Calculated properties

PET-OMat-S (machine-learned potential) run on UIn (No. 123) finished: bulk modulus K = 62 GPa
r²SCAN run on RbYBiH (No. 160), in the RbInBiH lattice finished: bulk modulus K = 28 GPa
MACE-MPA-0+D3(BJ) (machine-learned potential) run on RbTlHg2Sb2 (P-3m1), on the lattice of CsTlHg2Sb2 finished: bulk modulus K = 22 GPa
r²SCAN run on PbBiAsO5 (No. 2) finished: bulk modulus K = 34 GPa